Computed values

A (010) surface slab of ZrO<sub>2</sub> (about 8 Å thick, with Hf for the outermost Zr) was studied in TPSS, where its calculated minimum direct energy gap equals 2.159 eV.

Within DFT (r2SCAN), In<sub>Ge</sub> in MgGeO<sub>3</sub> [C2/m] (16.7% In) is found to have a net spin magnetization integrated over the cell of 1 Bohr magnetons and a max. atomic spin moment m<sub>s</sub> of 0.505 Bohr magnetons.

InGaAlP3 [Imm2] was studied in DFT (r2SCAN), where its m<sub>h</sub>* (harmonic average over directions) equals 0.255 m0.

A 2D slab of AlCl3 [C2/m] (4 layers thick) was studied in r2SCAN+D3(BJ), where its m<sub>h</sub>* (harmonic average over directions) equals 1.821 m0.

A (11-20) surface slab of ordered Hf<sub>0.5</sub>Zr<sub>0.5</sub> (about 10 Å thick, with Li for the outermost Hf) was studied in DFT (PBE), where its mean NN distance equals 3.064 Å, its thickness d from the bottommost to the topmost atom equals 8.142 Å and its first-neighbor distance from a substitutional site to the film's host atoms equals 3.180 Å.

Nb<sub>2</sub>RuPt(1 1 0) surface [P4/mmm] (6.0 Å film) was studied in DFT (PBEsol), where its work function Φ equals 4.7 eV.

Within DFT (LDA), a sheet of mackinawite (FeS) [P4/nmm] (2 layers) (remark: doubtful) is found to have an average DOS within approximately ±0.2 eV of the Fermi level of 0.547 states/eV per atom.

Within DFT (PBE), the (010) surface of Hf2WTiC4 [C2/m] (7.9 Å film) is found to have an average DOS within approximately ±0.2 eV of the Fermi level of 0.308 states/eV per atom.

ordered Ge<sub>0.5</sub>Si<sub>0.5</sub>O<sub>2</sub> [P2<sub>1</sub>] was studied in MACE-MPA-0 (machine-learned potential), where its average volume per atom equals 16 Å³ per atom.

Fe<sub>2</sub>CoAu(1 1 0) surface [Pmmm] (4.3 Å film) was studied in DFT (LDA), where its average DOS within approximately ±0.2 eV of the Fermi level equals 1.163 states/eV per atom and its max. atomic spin moment m<sub>s</sub> equals 2.777 Bohr magnetons.

Within DFT (PBEsol), spinel CdIn<sub>2</sub>O<sub>4</sub> is found to have a calculated largest E<sub>g</sub> near the Fermi energy of 0.811 eV and a calculated energy of the lowest unoccupied state relative to the highest occupied state of 0.811 eV.

Within DFT (PBE), S<sub>C</sub> (site 4 of 4) in TaMo<sub>2</sub>C<sub>3</sub> [P-6m2] (4.17% S) is found to have a cell parameter a of 2.970 Å, a unit-cell parameter c of 17.22 Å, an average distance from the impurity site to the 6 nearest atoms of 2.371 Å and a relative change in volume per atom of 1.488 %.

Within DFT (PBEsol), a sheet of W2MoTe2S2Se2 is found to have a formation enthalpy of -0.6 eV atom⁻¹.

A two-dimensional crystal of ordered Sb<sub>2</sub>Se<sub>2.5</sub>S<sub>0.5</sub> was studied in DFT (PBE), where its VBM depth below vacuum equals 5.4 eV.

vacancy-ordered double perovskite Cs<sub>2</sub>TeCl<sub>6</sub>(1 1 1) surface (12.5 Å film) was studied in DFT (PBEsol), where its VBM depth below vacuum equals 6.2 eV.

Within WC, a two-dimensional crystal of BiSbTeSe<sub>2</sub> (remark: doubtful: it includes the strain energy of another functional's geometry) is found to have a formation enthalpy of -0.2 eV atom⁻¹.

The (11-20) surface of B4N2AsP [R3m] (4.5 Å film) was studied in BLYP (remark: doubtful: it includes the strain energy of another functional's geometry), where its E<sub>surf</sub> equals 0.1 J m-2.

CaCl<sub>2</sub>(1 1 1) surface [Fm-3m] (3.8 Å film) was studied in HSE06@PBE, where its VBM depth below vacuum equals 8.4 eV.

Si substituting for Ga (site 1 of 2) in GaAl2Sb3 [P3m1] (1 in 6) was studied in revTPSS (remark: doubtful), where its net spin magnetization integrated over the cell equals 0.342 Bohr magnetons and its max. atomic spin moment m<sub>s</sub> equals 0.037 Bohr magnetons.

Within RPBE, MoOS(1 1 0) surface [F-43m] (9.8 Å film) (remark: doubtful: the cells may differ in a second way, such as a distortion that only some of them made, so their differences needn't come from the stated change) is found to have a net spin moment of 0.4 μB/atom.

LiH [Fm-3m] was studied in DFT (r2SCAN), where its formation enthalpy equals -0.5 eV atom⁻¹. Measurements on it find a formation enthalpy of -21.6 kcal/mol (298 K, calorimetry).

Within DFT (PBE), the (1 1 0) facet of sinoite (Si<sub>2</sub>N<sub>2</sub>O) (18.8 Å film) is found to have an EA of 2.8 eV.

Cs<sub>3</sub>OI [P6<sub>3</sub>/mmc] was studied in PBE+D3, where its conduction-band effective mass equals 0.34 m0.

Si<sub>3</sub>CGe<sub>2</sub> [I-4m2] was studied in PET-MAD-S 1.6 (machine-learned potential), where its formation enthalpy equals 0.4 eV atom⁻¹.

Within DFT (PBEsol), InAlO<sub>3</sub> [R3m] is found to have a static k value of 10.

Within PBE+D3(BJ), O<sub>i</sub><sup>0</sup> in ordered WS<sub>1.5</sub>Se<sub>0.5</sub> [P3m1] (36-atom cell) is found to have a max. displacement of host atoms of 1.637 Å.

A two-dimensional crystal of MnPSe<sub>3</sub> [R-3] (1 layer) was studied in DFT (LDA) (remark: not the ground state), where its net spin moment equals 0.9 μB/atom.

ordered Sn<sub>0.6</sub>Ge<sub>0.4</sub>(1 0 0) surface [P4/mbm] (4.0 Å film) was studied in DFT (r2SCAN), where its average DOS within approximately ±0.2 eV of the Fermi level equals 0.377 states/eV per atom.

B<sub>Si</sub> (site 5 of 11) in PbSi<sub>11</sub> [P3m1] (1 in 44) was studied in DFT (r2SCAN), where its average DOS within approximately ±0.4 eV of the Fermi level equals 0.053 states/eV per atom.

Within PET-MAD-S 1.6 (machine-learned potential), a two-dimensional crystal of Mo<sub>3</sub>Se<sub>5</sub>S (remark: doubtful: the cell and its end members may not have kept one structure) is found to have a mixing enthalpy ΔH<sub>mix</sub> with respect to MoSe<sub>2</sub> and MoS<sub>2</sub> in the same 2D structure of -1.065 meV atom⁻¹.

A neutral Ga vacancy in GaAlNAs [R3m] (28-atom cell) was studied in DFT (LDA), where its average DOS within approximately ±0.4 eV of the Fermi level equals 0.178 states/eV per atom.

Within DFT (PBEsol), v<sub>Al</sub><sup>0</sup> in ordered Al<sub>0.5</sub>Ga<sub>0.5</sub>F<sub>3</sub> [P4/mmm] (32-atom cell, from the pure elements) is found to have an E<sub>form</sub> of 17.5 eV.